Calculated properties

Task: estimate the r2SCAN+rVV10 result for ordered In0.5Al0.5SiSe3 (#1).
Answer: net magnetic moment 0.0 μB per atom

Q: What does r2SCAN give for Co2OBr2 (I-4m2)?
A: The volume is 21 Å³ per atom.

Q: What does r2SCAN give for Mn7Co3Ga2C2 (I4/mmm)?
A: The largest atomic moment is 3.02 μB, the magnetisation is 1.42 T, the size of the spin polarisation at Fermi level is 5 % and the lead of parallel spins over the best other order is -6.1 meV per magnetic atom.

Q: What does r2SCAN give for BaMn2Ni2As3 (#36)?
A: The density is 6.41 g/cm³, the energy above competing phases is 146 meV/atom, the cohesive energy is 3.89 eV/atom and the states at Fermi level is 0.45 per eV per atom.

Q: What does HSE06 give for SiB4S4 (#82)?
A: The computed least direct gap is 3.42 eV.

Q: What does r2SCAN0 give for Cd(BF4)2 (I4/m)?
A: The computed band gap is 9.7 eV.

Q: What does r2SCAN+rVV10 give for CaZn2As2 (#164)?
A: The formation energy is -0.8 eV per atom.

Q: What does HSE06+D3 give for Pb5S2Br6 (#12)?
A: The computed least direct gap is 2.53 eV, the density is 6.71 g/cm³ and the energy above competing phases is 19 meV/atom.

Q: What does r2SCAN+U give for CoF3 (C2/m)?
A: The computed least direct gap is 2.49 eV.

Task: estimate the r2SCAN+U+rVV10 result for TlVI4 (#2) (remark: the magnetic order is undecided).
Answer: net magnetic moment 0.3 μB per atom

Task: estimate the a learned potential, which relaxed it where DFT didn't result for BaSrReO4 (I4mm).
Answer: volume, as a learned potential alone relaxes it 14.51 Å³ per atom, formation energy, as a learned potential alone relaxes it -2.498 eV per atom and energy above rivals, as a learned potential alone relaxes it 74 meV per atom

Q: What does r2SCAN+rVV10 give for VCl2F2 (#139)?
A: The formation energy is -2.3 eV per atom.

Q: What does r2SCAN give for Heusler Rh2ZrSn?
A: The volume is 17 Å³ per atom.

Task: estimate the r2SCAN result for LaYW2C3 (#8).
Answer: density 9.43 g/cm³, cohesive energy 6.97 eV/atom and states at Fermi level 0.48 per eV per atom

Q: What does r2SCAN+U give for Au3Mo4F32 (P-1)?
A: The volume is 19 Å³ per atom.

Task: estimate the r2SCAN+rVV10 result for CsPbI3 (#11).
Answer: density 5.04 g/cm³, energy above competing phases 56 meV/atom and cohesive energy 2.79 eV/atom

Task: estimate the PBE result for TiTaOs2 (P4/mmm).
Answer: computed band gap 0.0 eV

Task: estimate the r2SCAN result for Cs3BP2 (C2/c).
Answer: density 3.36 g/cm³, energy above competing phases 28 meV/atom and cohesive energy 3.05 eV/atom
Experimentally, Cs3BP2 (monoclinic) has a density of 3.548 g/cm³ (single crystal, X-ray density).

Q: What does r2SCAN+rVV10 give for Sr3Re2O7 (#139)?
A: The formation energy is -2.5 eV per atom.

Task: estimate the GW (G0W0 from HSE06) result for Cs2AgBiCl6 double perovskite (Fm-3m).
Answer: computed band gap 3.8 eV
When Cs2AgBiCl6 (Fm-3m) is measured, the band gap is 2.77 eV (double perovskite).

Q: What does r2SCAN give for LiSi (#88)?
A: The net magnetic moment is 0.0 μB per atom.

Task: estimate the PBE result for TmAu4 (#87) (remark: 4f moments left out).
Answer: net magnetic moment 0.0 μB per atom

Q: What does r2SCAN0 give for MgSiF6 (P312)?
A: The volume is 10 Å³ per atom.

Task: estimate the r2SCAN+U result for FeS2O6F2 (#2).
Answer: density 2.74 g/cm³ and energy above competing phases -24 meV/atom